DFT results

Within HSE06, Co3GaAl2 (#123) is found to have an E_f of -0.33 eV per atom.

Within r2SCAN, CuInGa4Te8 (#111) is found to have an E_f of -0.39 eV per atom.